Simulation summary

## B2NP (Pmm2)
DFT-LDA results
hole conductivity effective mass (directional harmonic mean): 0.523 m_e

## rhombohedral Al1 Ga6 P7 (R3m, no. 160)
GGA-PBE results
hole conductivity effective mass (directional harmonic mean): 0.223 m_e

## rhombohedral Cd7 S5 Se2 (R3m, no. 160)
GGA-PBEsol results
hole conductivity effective mass (directional harmonic mean): 0.284 m_e

## beta-Ge3N4 (P63/m, no. 176), (0001) in-plane biaxial strain of +0.5%
GGA-PBEsol results
remark: doubtful
hole conductivity effective mass (directional harmonic mean): 4.668 m_e

## tetragonal Cd1 F4 Sr1 (P4/mmm, no. 123)
GGA-PBE results
remark: doubtful
hole conductivity effective mass (directional harmonic mean): 2.056 m_e

## Al3SbAs2 (P3m1)
r²SCAN results
hole conductivity effective mass (directional harmonic mean): 0.258 m_e

## trigonal Au1 C4 Cs4 Rh1 (P-3m1, no. 164)
GGA-PBEsol results
remark: doubtful
hole conductivity effective mass (directional harmonic mean): 0.675 m_e

## tetragonal F2 Na4 Sr1 Te2 (P4/mmm, no. 123)
r2SCAN+D3(BJ) results
hole conductivity effective mass (directional harmonic mean): 1.013 m_e

## tetragonal Al3 As2 P1 (I-4m2, no. 119)
GGA-PBE results
hole conductivity effective mass (directional harmonic mean): 0.267 m_e
VRH shear modulus G: 42.16 GPa
aggregate Young's modulus Y (VRH): 105.9 GPa
elastic stiffness coefficient c11: 136.8 GPa
elastic stiffness coefficient c12: 27.62 GPa

## perovskite BaZrS3 (Pnma), +1.5% biaxial strain in the (010) plane
GGA-PBE results
hole conductivity effective mass (directional harmonic mean): 0.370 m_e

## monoclinic Cl1 H2 Na2 Sb1 (Pm, no. 6)
GGA-PBE results
remark: doubtful
hole conductivity effective mass (directional harmonic mean): 0.654 m_e

## zinc-blende HfC, uniaxial [001] strain of -1.5%
GGA-PBE results
remark: doubtful
hole conductivity effective mass (directional harmonic mean): 0.729 m_e

## orthorhombic Mg3 S1 Se2 (Cmc21, no. 36)
GGA-PBEsol results
hole conductivity effective mass (directional harmonic mean): 0.553 m_e

## tetragonal ordered Ge2.5Sn0.5N4 (I-4, no. 82)
GGA-PBEsol results
remark: doubtful
hole conductivity effective mass (directional harmonic mean): 1.571 m_e

## Rb4Si2GeCS2 (Cm)
GLLB-SC results
remark: doubtful
hole conductivity effective mass (directional harmonic mean): 2.074 m_e

## monoclinic Hf3 S1 Se4 Te1 (Cm, no. 8)
r²SCAN results
hole conductivity effective mass (directional harmonic mean): 0.263 m_e

## tetragonal Cs2 I6 Pb1 Sn1 (P4/mmm, no. 123)
r2SCAN+rVV10 results
hole conductivity effective mass (directional harmonic mean): 0.074 m_e

## hexagonal O2 Si1 (P6222, no. 180), under uniaxial strain of +3% in the [0001] direction, other dimensions fixed
TPSS results
remark: doubtful
hole conductivity effective mass (directional harmonic mean): 2.523 m_e

## Zn4SSeTe2 (Pm), at 1.5 GPa
DFT-LDA results
remark: doubtful
hole conductivity effective mass (directional harmonic mean): 0.397 m_e

## tetragonal Ge1 Hf1 O4 (P-4m2, no. 115), at p = 3 GPa
DFT-LDA results
remark: doubtful
hole conductivity effective mass (directional harmonic mean): 1.492 m_e

## cubic O3 Sr1 Ti1 (Pm-3m, no. 221), using the SrSnO3 cell parameters
r²SCAN results
remark: doubtful
hole conductivity effective mass (directional harmonic mean): 1.261 m_e

## trigonal Cd3 S2 Se2 Sn1 (P3m1, no. 156)
PBEsol+U results
remark: doubtful
hole conductivity effective mass (directional harmonic mean): 1.227 m_e

## rhombohedral ordered Sc0.6In0.4N (R-3m, no. 166)
WC results
hole conductivity effective mass (directional harmonic mean): 0.401 m_e

## trigonal As1 Ga3 P2 (P3m1, no. 156)
GGA-PBEsol results
hole conductivity effective mass (directional harmonic mean): 0.163 m_e

## orthorhombic ordered W0.25Mo0.75Te2 (Pmm2, no. 25), uniaxial [100] strain of +2%
rev-vdW-DF2 results
hole conductivity effective mass (directional harmonic mean): 1.400 m_e
ΔE vs. the undeformed cell: 3.410 meV/atom
applied uniaxial stress (σ > 0 for tension): 2.155 GPa

## Ge3C5 (P-43m)
r²SCAN results
hole conductivity effective mass (directional harmonic mean): 0.429 m_e
VRH shear modulus G: 193.6 GPa
aggregate Young's modulus Y (VRH): 450.1 GPa
elastic stiffness coefficient c11: 423.1 GPa
elastic stiffness coefficient c12: 121.9 GPa

## monoclinic ordered SnSe0.75Te0.25 (Pm, no. 6)
DFT-LDA results
hole conductivity effective mass (directional harmonic mean): 0.313 m_e

## rhombohedral Mn1 O6 Sn1 Ti2 (R3, no. 146)
DFT-LDA results
remark: doubtful
hole conductivity effective mass (directional harmonic mean): 1.903 m_e

## Cu2 S2 Se2 W1, nanosheet, in-plane strain: -0.8%, biaxial
PW91 results
hole conductivity effective mass (directional harmonic mean): 0.509 m_e

## monoclinic ordered GaP0.2As0.8 (Cm, no. 8)
GGA-PBEsol results
hole conductivity effective mass (directional harmonic mean): 0.100 m_e

## rhombohedral Al2 Ba1 O6 Sn1 (R32, no. 155)
GGA-PBEsol results
hole conductivity effective mass (directional harmonic mean): 1.122 m_e

## monoclinic N4 Si2 Zr1 (Pm, no. 6)
GFN1-xTB (tight binding) results
hole conductivity effective mass (directional harmonic mean): 1.857 m_e